Simulation summary

compound, space group, lab value, method, result
SrInAs, P4/nmm, -, r2SCAN+rVV10, density 5.09 g/cm³; energy above competing phases 70 meV/atom; cohesive energy 3.44 eV/atom; states at Fermi level 0.25 per eV per atom
Sc5Zr4N10, C2/m, -, r2SCAN, density 5.25 g/cm³; energy above competing phases 45 meV/atom; cohesive energy 6.77 eV/atom; states at Fermi level 0.12 per eV per atom
Sr₃Ni₇N₄, No. 71, -, PBEsol, density 5.64 g/cm³; energy above competing phases 42 meV/atom; states at Fermi level 0.75 per eV per atom
ZnBe2S3, Fdd2, -, r2SCAN, density 3.10 g/cm³; energy above competing phases 18 meV/atom; cohesive energy 4.10 eV/atom
BaTaO₃, No. 221, -, r2SCANh, density 8.93 g/cm³; energy above competing phases 60 meV/atom
Na₂MnCo₂, No. 71, -, r2SCAN, density 3.67 g/cm³; energy above competing phases 664 meV/atom; cohesive energy 2.39 eV/atom; states at Fermi level 0.30 per eV per atom
Pd₃Ge₂, No. 63, -, r2SCAN, density 9.75 g/cm³; energy above competing phases 40 meV/atom; cohesive energy 4.45 eV/atom; states at Fermi level 0.29 per eV per atom
CdMn4Se8, F-43m, -, r2SCAN, density 5.32 g/cm³; energy above competing phases 40 meV/atom; cohesive energy 3.33 eV/atom; states at Fermi level 0.38 per eV per atom
NdAlGe, I41md, -, r2SCAN, density 6.06 g/cm³; energy above competing phases -62 meV/atom; states at Fermi level 0.06 per eV per atom
HfSiS, No. 129, -, r2SCAN+rVV10, density 8.01 g/cm³; energy above competing phases -104 meV/atom; cohesive energy 6.16 eV/atom; states at Fermi level 0.12 per eV per atom
GdFeO3-type BiRhO₃, -, -, r2SCAN+rVV10, density 9.92 g/cm³; energy above competing phases 26 meV/atom; cohesive energy 4.52 eV/atom
B₄C, No. 8, "B4C (R-3m): density 2.51 g/cm³ (over 99% pure), cohesive energy 3020 kJ/mol", r2SCAN, density 2.54 g/cm³; energy above competing phases -42 meV/atom; cohesive energy 6.60 eV/atom
Ba5SiI4, I4/m, -, r2SCAN, density 4.72 g/cm³; energy above competing phases -2 meV/atom; cohesive energy 3.43 eV/atom; states at Fermi level 0.46 per eV per atom
Ba₃Si₂As₄, No. 15, -, r2SCAN+rVV10, density 4.69 g/cm³; energy above competing phases -6 meV/atom; cohesive energy 4.17 eV/atom
Hg5TeSe4, I-4, -, r2SCAN+rVV10, density 7.99 g/cm³; energy above competing phases 23 meV/atom; cohesive energy 1.91 eV/atom; states at Fermi level 0.01 per eV per atom
La2BiN, P4/nmm, -, r2SCAN+rVV10, density 7.56 g/cm³; energy above competing phases -47 meV/atom; cohesive energy 5.46 eV/atom; states at Fermi level 0.06 per eV per atom